DFT results

B3LYP-D4/C-PCM predicts that the second transition state in the aqueous cleavage of the Ge-Ge bond of GeH(GeH3)2-GeH3 (a cluster model of germanium) by F⁻ with NH4⁺ (3 further explicit waters, etchant at 1 mol/L, its parts already together, direct path with no adduct; at this point: Ge-O forms and H transfer) has a distance between the central Ge and the leaving Ge of 4.322 Å, a magnitude of the imaginary vibrational frequency of 1377 cm^-1, a length of the forming Ge–O bond of 2.163 Å and an angle of the bond being formed to the leaving-group bond of 43 °.
B3LYP-D4/C-PCM predicts that the second transition state in the aqueous cleavage of the Ge-Ge bond of GeH(GeH3)(OH)-GeH3 (a cluster model of germanium) by OH⁻ with N(CH3)4⁺ (3 further explicit waters, etchant at 1 mol/L, its parts already together, associative path; at this point: Ge-Ge breaks) (remark: the vibrations don't confirm a saddle) has a distance between the central Ge and the leaving Ge of 3.628 Å and a magnitude of the imaginary vibrational frequency of 28 cm^-1.
B3LYP-D4/C-PCM gives the transition state in the aqueous cleavage of the Ge-Ge bond of Ge(GeH3)(OH)2-GeH3 (a cluster model of germanium) by HF (no further explicit waters, etchant at 1 mol/L, direct path with no adduct; at this point: Ge-F forms, Ge-Ge breaks and H transfer) a distance between the central Ge and the leaving Ge of 2.817 Å, a magnitude of the imaginary vibrational frequency of 966 cm^-1, a length of the forming Ge–F bond of 2.472 Å and an angle of the bond being formed to the leaving-group bond of 72 °.
B3LYP-D4/C-PCM gives the second transition state in the aqueous oxidation of the Ge-Ge bond of GeH2(OH)-GeH3 (a cluster model of germanium) by peracetic acid with HF (3 further explicit waters, etchant at 1 mol/L, its parts already together, multistep oxidation; at this point: Ge-O forms, Ge-Ge breaks, O-O breaks and 2 H transfers) a distance between the central Ge and the leaving Ge of 2.570 Å and a magnitude of the imaginary vibrational frequency of 499 cm^-1.